Calculated properties

Compound & Space group & System & Method & Remark & Result \\
\hline
CdScPS & R3m, rhombohedral & - & GGA-PBEsol & - & elastic Debye temperature 206.7 K \\
KTlCdSnTe4 & I222 & - & GGA-PBEsol & doubtful & mean electronic relative permittivity 12.34; long-wavelength refractive index (mean over directions) 3.514 \\
Rb$_2$ZnF$_2$I$_2$ & I4/mmm, tetragonal & - & SevenNet-0 (machine-learned potential) & without LO-TO splitting & top optical phonon 208 cm-1 \\
Ag2UF6 & P-62m, hexagonal & - & SevenNet-0 (machine-learned potential) & - & volume 14.6 Å³/atom \\
CuAu2In2 & P-3m1 & - & HSE06 hybrid DFT & doubtful: it includes the strain energy of another functional's geometry & energy of formation -0.18 eV/atom \\
BaSrIn2 & R3m & - & SOGGA & - & volume 36.6 Å³/atom \\
NaCuBrI & P3m1, trigonal & - & GGA-PBEsol & - & theoretical band gap 1.35 eV \\
TiCuB & P$\bar{3}$m1, trigonal & (0001) in-plane biaxial strain of +1.5% & r2SCAN meta-GGA & - & theoretical band gap 0.00 eV \\